Computed values

compound	symmetry	system	functional	remark	theoretical band gap [eV]	experiment
CuInPbTe3Se	P1	on the lattice of CuInSnTe3Se	HSE	doubtful	0.4	-
YAcRb2S4	P2/m	on the lattice of Rb2AcYSe4	r²SCAN	-	3.0	-
Cu2ZnGeTe4	I-4	+1% biaxial strain in the (110) plane	r²SCAN	-	0.0	-
AgMnCaGe2	F222	-	PBEsol+DMFT	-	0.0	-
HfSc2Al	P4/mmm	-	r²SCAN	-	0.0	-
La2MgBaO5	Immm	-	TPSSh	-	3.6	-
Cu2Sc	P6/mmm	-	HSE	-	0.0	-
MnLaSbO6	P312	-3% biaxial strain in the (10-10) plane	B3PW91	-	4.4	-
Ca2Al3	Fdd2	-	HSE	-	0.0	-
tetradymite-type Bi2Te2Se	R-3m	+3% uniaxial strain along [1-100]	HSE06+D3(BJ)	-	0.2	unstrained Bi2Te2Se (R-3m): band gap 0.3 eV
BaSr3O4	Pm-3m	-2% biaxial strain in the (001) plane	HISS	-	4.3	-
MgSe2	C2/m	-	HSE03	-	0.6	-